Calculated properties

Task: estimate the phonons alone in r2SCAN, at 300 K result for AlIrMgLi [F-43m].
Answer: mean free path of electrons at 300 K in r2SCAN 10.8 nm

Q: What does phonons alone in r2SCAN, at 300 K give for InZnPt4Si [P4/mmm]?
A: The mean free path of electrons at 300 K in r2SCAN is 24.1 nm.